Simulation summary

DFT-PBEsol gives Sc2ZrCo (space group Pnma) a shear modulus μ of 31 GPa and an E-modulus of 82 GPa.
DFT-r2SCAN gives Zn3CrN4 (space group Pmn21, no. 31) a shear modulus μ of 69 GPa and an E-modulus of 182 GPa.
r²SCAN+U gives MnAs2O6 (space group P-31m, no. 162) a shear modulus μ of 76 GPa and an E-modulus of 196 GPa.
DFT-r2SCAN gives Y6MnTe2 (space group P-62m, no. 189) a shear modulus μ of 32 GPa and an E-modulus of 81 GPa.
DFT-r2SCAN predicts that Fe2CoSn (space group F-43m, no. 216) has a shear modulus μ of 60 GPa and an E-modulus of 159 GPa.
r²SCAN+rVV10 gives Dy5Ni2Sb (space group I4/mcm) a shear modulus μ of 26 GPa and an E-modulus of 70 GPa.
DFT-r2SCAN gives Na6U2Mo4O21 (space group P-1, no. 2) a shear modulus μ of 21 GPa and an E-modulus of 54 GPa.
DFT-r2SCAN predicts that chalcopyrite AgAlSe2 (space group I-42d) has a shear modulus μ of 18 GPa and an E-modulus of 48 GPa.
DFT-PBEsol predicts that TiNb7 (space group I4/mmm, no. 139) has a shear modulus μ of 18 GPa and an E-modulus of 52 GPa.
DFT-r2SCAN predicts that NiPtSi2 (space group P21/m, no. 11) has a shear modulus μ of 86 GPa and an E-modulus of 224 GPa.
DFT-r2SCAN gives Ca2Al2SiO7 (space group P-421m, no. 113) a shear modulus μ of 59 GPa and an E-modulus of 150 GPa.
r²SCAN+U+rVV10 predicts that Ba3Ni6V2O8(AsO4)4 (space group P1, no. 1) has a shear modulus μ of 49 GPa and an E-modulus of 121 GPa.
DFT-r2SCAN gives SmFeSi (space group P4/nmm, no. 129) a shear modulus μ of 44 GPa and an E-modulus of 112 GPa.
DFT-r2SCAN gives Mg3ZnO4 (space group Pm-3m, no. 221) a shear modulus μ of 120 GPa and an E-modulus of 293 GPa.
DFT-r2SCAN predicts that L21 Fe2NbGa has a shear modulus μ of 89 GPa and an E-modulus of 223 GPa.
r²SCAN+rVV10 predicts that Y3AlS6 (space group Cmc21) has a shear modulus μ of 34 GPa and an E-modulus of 87 GPa.
DFT-r2SCAN gives HfTi2Tc (space group Immm, no. 71) a shear modulus μ of 74 GPa and an E-modulus of 190 GPa.
r²SCAN+rVV10 predicts that Ho4SnSe3 (space group I4/mmm, no. 139) has a shear modulus μ of 49 GPa and an E-modulus of 122 GPa.
DFT-r2SCAN predicts that CoIr3 (space group P4/mmm, no. 123) has a shear modulus μ of 195 GPa and an E-modulus of 487 GPa.
DFT-r2SCAN predicts that AcPt3 (space group P63/mmc, no. 194) has a shear modulus μ of 53 GPa and an E-modulus of 144 GPa.
r²SCAN+rVV10 gives Ti3Mo2Si3 (space group P63/mcm, no. 193) a shear modulus μ of 91 GPa and an E-modulus of 236 GPa.
DFT-r2SCAN gives Sr2CuTeO6 (space group I4/m) a shear modulus μ of 55 GPa and an E-modulus of 145 GPa.
r²SCAN+rVV10 predicts that BiPt2Te3 (space group P-3m1, no. 164) has a shear modulus μ of 31 GPa and an E-modulus of 80 GPa.
DFT-r2SCAN predicts that Sc2SiS (space group Cmcm, no. 63) has a shear modulus μ of 71 GPa and an E-modulus of 173 GPa.